Task: estimate the r2SCAN result for Ca₂RhCuIn (#44).
Answer: unscreened Drude plasma frequency ħω_p 4.64 eV, minimum Drude plasma frequency over polarization directions 3.55 eV, energy of the lowest plasmon mode 10.97 eV, plasmonic quality factor −ε1/ε2 at 633 nm 0.25, total solar absorptance of an opaque surface 39 % and visible light transmission (VLT) through a 10 nm film 33 %